rhombohedral intermetallic Hf2Mn3Ir (R-3m, no. 166) was studied in DFT (r2SCAN), where its chroma C* equals 2, its lightness L* equals 78, its redness a* equals 0.00, its yellowness b* equals 2, its least plasma energy over polarisations equals 1.67 eV and its ratio of the second-greatest to the greatest of the three principal plasma energies equals 0.85.
Within DFT (r2SCAN), Cs2SnGe (I-4c2) (temperature: 300) is found to have a lattice thermal conductivity along c at 300 K by the Boltzmann equation in r2SCAN of 0.17 W/(m K).
Within DFT (r2SCAN), CaWN2 (I-42d) is found to have a net moment of 0.0 μB/atom.
Within DFT (PBEsol), a (10-10)-oriented surface of hexagonal Ga5Be2Ti8Hf12Sb9 (P-62m, no. 189) is found to have a work function of 4.3 eV.